crystal & system & functional & remark & result \\
\hline
gas-phase AlH(CH$_{3}$)$_{2}$ + Zn(C$_{2}$H$_{5}$)$_{2}$ ligand-exchange product complex before dissociation into Al(C$_{2}$H$_{5}$)(CH$_{3}$)$_{2}$ and ZnH(C$_{2}$H$_{5}$) & singlet state & ωB97X-D3(BJ) & - & Al–H distance (bond broken in the reaction) 1.79 Å; Mayer bond order (MBO) of the Al–H bond cleaved during the reaction 0.34; Zn–C distance (bond broken in the reaction) 3.57 Å; Mayer bond order (MBO) of the Zn–C bond cleaved during the reaction 0.00; Al–C distance (bond formed in the reaction) 1.96 Å; Mayer bond order of the Al–C bond formed in the reaction 1.02 \\
gaseous AlH2(CF3) & name: dihydrido(trifluoromethyl)aluminium & ωB97X-D3(BJ) & - & distance between the central Al atom and a coordinating H atom 1.573 Å; Al–C separation 2.025 Å; θ(C–Al–H) 117 °; angle subtended at Al by two H atoms 126 ° \\
gaseous AlH3(NCMe) & NCMe: acetonitrile & PBE0-D3(BJ) & - & Al-H internuclear separation (center-ligand) 1.598 Å; Al-N internuclear separation (center-ligand) 2.025 Å; central Al atomic charge from intrinsic atomic orbitals 0.53 e; QTAIM charge on the central Al 2.28 e \\
gas-phase SiHCl$_{3}$ + Al(C$_{2}$H$_{5}$)$_{3}$ ligand-exchange product complex before dissociation into SiCl$_{3}$CH$_{2}$CH$_{3}$ and AlH(C$_{2}$H$_{5}$)$_{2}$ & singlet state & ωB97X-D3(BJ) & - & Al–H distance (bond formed in the reaction) 1.60 Å; Mayer bond order of the Al–H bond formed in the reaction 0.95 \\
the reactant complex of the gas-phase ligand exchange SiH3N(CH3)2 + AlCl3 → SiH2ClN(CH3)2 + AlHCl2 & singlet & ωB97X-D3(BJ) & - & Al–H distance (bond formed in the reaction) 3.19 Å; Mayer bond order of the Al–H bond formed in the reaction 0.00 \\
the transition state of the gas-phase ligand exchange SiH2I2 + Al(CH3)3 → SiHI2CH3 + AlH(CH3)2 & singlet path & ωB97X-D3(BJ) & - & d(Al–H) of the forming bond 1.73 Å; Mayer bond order between the bond-forming Al and H atoms 0.35 \\
AlH(CH$_{3}$)$_{2}$ + SiF$_{2}$ → Al(SiHF$_{2}$)(CH$_{3}$)$_{2}$ (insertion, gas phase) & - & ωB97X-D3(BJ) & - & Al–H interatomic distance for the bond that reacts in the first reactant 1.59 Å; Al-H Mayer BO (reacting bond, reactant 1) 0.94; Al Hirshfeld charge (first reactant) 0.55 e \\
gaseous AlH2(hmds)⁻ & doublet, anion of: (bis(trimethylsilyl)amido)dihydridoaluminium & ωB97X-D3(BJ) & - & distance between the central Al atom and a coordinating H atom 1.632 Å; Al–N separation 1.903 Å; angle subtended at Al by two H atoms 110 °; smallest H–Al–N bond angle 107 °; maximum bond angle θ(H-Al-N) 109 ° \\
an intermediate of the gas-phase insertion AlH(CH3)2 + SiCl2 → Al(SiHCl2)(CH3)2 & singlet, with both the old and the new bonds, off the path & ωB97X-D3(BJ) & - & Al–H distance (bond broken in the reaction) 1.79 Å; Mayer bond order (MBO) of the Al–H bond cleaved during the reaction 0.35; Al–Si distance (bond formed in the reaction) 2.90 Å; Mayer bond order of the Al–Si bond formed in the reaction 0.19; Si–H distance (bond formed in the reaction) 1.65 Å; Mayer bond order of the Si–H bond formed in the reaction 0.58 \\
transition state of the gas-phase ligand exchange SiH3N(CH3)2 + Al(CH3)3 → SiH2(CH3)(N(CH3)2) + AlH(CH3)2 & singlet reaction channel & ωB97X-D3(BJ) & - & d(Al–H) of the forming bond 1.69 Å; Mayer bond order between the bond-forming Al and H atoms 0.40 \\
transition state of the gas-phase ligand exchange WH2Cp2 + Al(CH3)2Cl → WHCp2Cl + AlH(CH3)2 & singlet reaction channel & ωB97X-D3(BJ) & - & d(Al–H) of the forming bond 1.63 Å; Mayer bond order between the bond-forming Al and H atoms 0.64 \\
gaseous AlH2(NH2)⁻ & doublet, anion of: amidodihydridoaluminium & ωB97X-D3(BJ) & the ion is at best metastable & distance between the central Al atom and a coordinating H atom 1.631 Å; Al–N separation 1.863 Å; angle subtended at Al by two H atoms 114 °; θ(H–Al–N) 110 ° \\